Computed values

crystal  case  method  remark  result
an O vacancy near the interface of HfO2/SiO2 on Si(110)  0.5 Å into the amorphous SiO2 from interface 1, the upper (110) face of Si against SiO2, total charge 0, reaction: Si-Si + H2O → Si-OH + H-Si  r2SCAN + harmonic transition-state theory  one path at one site in one model; more than one step, with one saddle converged; only H's modes are counted; no tunnelling; not checked against measurements  forward-rate isotope ratio, H over D, at T = 125 °C 5.4; forward-rate isotope ratio, H over D, at T = 400 °C 2.8; KIE (k_H/k_D) of the reverse reaction at 125 °C 2.3; KIE (k_H/k_D) of the reverse reaction at 400 °C 1.8
an O vacancy near the interface of Al2SiO5 on GaN(0001)  0.8 Å into the amorphous Al2SiO5 from interface 1, the Ga face, (0001), of GaN against Al2SiO5, total charge 0, reaction: the O vacancy + H2 → 2 H on its cations  r2SCAN + harmonic transition-state theory  one path at one site in one model; the reactants have a lower arrangement; only H's modes are counted, with one too many at the saddle; no tunnelling; not checked against measurements  forward-rate isotope ratio, H over D, at T = 125 °C 2.2; forward-rate isotope ratio, H over D, at T = 400 °C 1.7
dangling orbital on indium coordinated by two As and one O in the vicinity of the interface that Al2O3 forms with the In-terminated (001) surface of InAs  0.7 Å into the InAs from interface 2, the lower cation-terminated (001) face of InAs against Al2O3, total charge 0, reaction: In• + NH3 → In-NH2 + H  r2SCAN + harmonic transition-state theory  one path at one site in one model; the released atom ends up bonded, not free; more than one step, with one saddle converged; a carrier stays in the bands, so the reacting atoms have another charge; only H's modes are counted, with one too many at the saddle; no tunnelling; not checked against measurements  forward-rate isotope ratio, H over D, at T = 125 °C 2.9; forward-rate isotope ratio, H over D, at T = 400 °C 1.7; KIE (k_H/k_D) of the reverse reaction at 125 °C 1.1; KIE (k_H/k_D) of the reverse reaction at 400 °C 1.0
oxygen vacancy near the SiO2/Si(001) interface  0.0 Å into the Si from interface 1, total charge 0, reaction: among the atoms of Si-Si + HCl, a step that breaks Si-Si and Cl-H and forms Si-H, Si-H and Si-Cl  r2SCAN + harmonic transition-state theory  one path at one site in one model; a more direct path may be much lower; only H's modes are counted; no tunnelling; not checked against measurements  forward-rate isotope ratio, H over D, at T = 125 °C 2.4; forward-rate isotope ratio, H over D, at T = 400 °C 1.8; KIE (k_H/k_D) of the reverse reaction at 125 °C 2.1; KIE (k_H/k_D) of the reverse reaction at 400 °C 1.7
oxygen vacancy near the a-Hf0.5Zr0.5O2/a-SiO2 interface  1.9 Å into the amorphous SiO2 from interface 1, total charge 0, reaction: Si-Si + H2 → Si-H + H-Si  r2SCAN + harmonic transition-state theory  one path at one site in one model; may include a change elsewhere in the stack; only H's modes are counted; no tunnelling; not checked against measurements  forward-rate isotope ratio, H over D, at T = 125 °C 1.9; forward-rate isotope ratio, H over D, at T = 400 °C 2.0; KIE (k_H/k_D) of the reverse reaction at 125 °C 3.1; KIE (k_H/k_D) of the reverse reaction at 400 °C 2.1
oxygen vacancy near the Si4O5N2/Si(001) interface  0.3 Å into the amorphous Si4O5N2 from interface 1, total charge 0, reaction: Si-Si + H2S → Si-SH + H-Si  r2SCAN + harmonic transition-state theory  one path at one site in one model; only H's modes are counted; no tunnelling; not checked against measurements  forward-rate isotope ratio, H over D, at T = 125 °C 3.0; forward-rate isotope ratio, H over D, at T = 400 °C 2.1; KIE (k_H/k_D) of the reverse reaction at 125 °C 2.4; KIE (k_H/k_D) of the reverse reaction at 400 °C 1.8
N vacancy near the SiO2/polar-Al0.25Ga0.75N interfaces  0.7 Å into the Al0.25Ga0.75N from interface 2, the N face, (000-1), of Al0.25Ga0.75N against SiO2, total charge +1, reaction: among the atoms of the N vacancy + H2, a step that breaks Al-H, Ga-H, Ga-H and Si-H and forms Al-H, Ga-H, Ga-H and Si-H  r2SCAN + harmonic transition-state theory  one path at one site in one model; a more direct path may be much lower; only H's modes are counted; no tunnelling; not checked against measurements  forward-rate isotope ratio, H over D, at T = 125 °C 1.0; forward-rate isotope ratio, H over D, at T = 400 °C 1.0; KIE (k_H/k_D) of the reverse reaction at 125 °C 1.0; KIE (k_H/k_D) of the reverse reaction at 400 °C 1.0
C dangling bond back-bonded to three Si atoms near the interface of SiO2 on the polar (0001) and (000-1) faces of 4H-SiC  0.8 Å into the 4H-SiC from interface 2, the C face, (000-1), of 4H-SiC against SiO2, total charge +1, reaction: among the atoms of C-H + H in a bond of the channel, a step that breaks C-H and Si-H and forms C-H and C-Si  r2SCAN + harmonic transition-state theory  one path at one site in one model; a more direct path may be much lower; only H's modes are counted; no tunnelling; the same calculation in HSE06 missed its lab check  forward-rate isotope ratio, H over D, at T = 125 °C 2.8; forward-rate isotope ratio, H over D, at T = 400 °C 2.0
a regular O atom near the interface of amorphous SiO2 on β-Ga2O3(-201)  5.7 Å into the amorphous SiO2 from interface 1, total charge +1, reaction: O-H → H on another O, sought towards the channel's middle  r2SCAN + harmonic transition-state theory  one path at one site in one model; only H's modes are counted; no tunnelling; not checked against measurements  forward-rate isotope ratio, H over D, at T = 125 °C 3.4; forward-rate isotope ratio, H over D, at T = 400 °C 2.2; KIE (k_H/k_D) of the reverse reaction at 125 °C 3.5; KIE (k_H/k_D) of the reverse reaction at 400 °C 2.3
Si DB (back bonds: 2 Ge, 1 O) near the HfO2/SiO2/Si0.75Ge0.25(001) interface (Si0.75Ge0.25 pseudomorphic to Si)  0.4 Å into the Si0.75Ge0.25 from interface 4, the lower (001) face of Si0.75Ge0.25 against SiO2, total charge +1, reaction: Si-H → H in one of that atom's back bonds  r2SCAN + harmonic transition-state theory  one path at one site in one model; a carrier stays in the bands, so the reacting atoms have another charge; only H's modes are counted; no tunnelling; the same calculation in HSE06 missed its lab check  forward-rate isotope ratio, H over D, at T = 125 °C 1.8; forward-rate isotope ratio, H over D, at T = 400 °C 1.6
Si DB backed by three O atoms near the Si0.75Ge0.25(001)/SiO2 interface, Si0.75Ge0.25 strained to Si  3.6 Å into the amorphous SiO2 from interface 2, total charge 0, reaction: Si-H + H2S → Si-SH + H2  r2SCAN + harmonic transition-state theory  one path at one site in one model; only H's modes are counted; no tunnelling; not checked against measurements  forward-rate isotope ratio, H over D, at T = 125 °C 3.0; forward-rate isotope ratio, H over D, at T = 400 °C 2.1
O vacancy near the interface of orthorhombic HfO2(100) on amorphous Al2O3  0.0 Å into the amorphous Al2O3 from interface 1, total charge +1, reaction: H in the O vacancy → the vacancy + H on a nearby anion  r2SCAN + harmonic transition-state theory  one path at one site in one model; only H's modes are counted; no tunnelling; not checked against measurements  forward-rate isotope ratio, H over D, at T = 125 °C 1.9; forward-rate isotope ratio, H over D, at T = 400 °C 1.6
near-interface V_O, amorphous Al2O3 on 1L MoS2  1.5 Å into the amorphous Al2O3 from interface 1, total charge +2, reaction: H in the O vacancy + H on a nearby anion → the vacancy + H2  r2SCAN+rVV10 + harmonic transition-state theory  one path at one site in one model; may include a change elsewhere in the stack; only H's modes are counted; no tunnelling; not checked against measurements  forward-rate isotope ratio, H over D, at T = 125 °C 3.2; forward-rate isotope ratio, H over D, at T = 400 °C 2.2